Simulation summary

the reaction H2O* → OH* + H* on Ru(10-15) precovered with 1.2 chd per nm², 1.69 nm² cell, chd: 1,3-cyclohexadiene by rev-vdW-DF2 (remark: this method missed its lab check on clean surfaces' barriers; any barrier to entering the layer is left out) => energy of the activated complex relative to the reactant in the gas phase -0.07 eV
MoO2Br2* dissociation to MoO2Br* + Br* on C2H5/Mo(110) with 3.6 C2H5 species/nm², 1.12 nm² cell by optB88-vdW//rev-vdW-DF2 (remark: the same calculation in rev-vdW-DF2 missed its lab check on clean surfaces' barriers; the saddle has no imaginary mode on a rigid slab; the layer rearranges into a higher form than its reference, and a lower one may exist) => energy of the activated complex relative to the reactant in the gas phase -4.49 eV, coverage-induced shift of the transition-state energy from its clean-surface value, both relative to the gas phase 0.63 eV
the reaction CH3CH(CH3)OH* → CH3CH(CH2)OH* + H* on Ir(111) precovered with 1.9 (EtCp) per nm², 1.61 nm² cell by optB88-vdW//rev-vdW-DF2 (remark: the same calculation in rev-vdW-DF2 missed its lab check on clean surfaces' barriers; any barrier to entering the layer is left out) => energy of the activated complex relative to the reactant in the gas phase 0.12 eV
elementary step RhH(CO)4* + * → Rh(CO)4* + H* on Rh(111) by optB88-vdW//rev-vdW-DF2 (remark: the same calculation in rev-vdW-DF2 missed its lab check; it probably has a faster way to split) => energy of the activated complex relative to the reactant in the gas phase -3.60 eV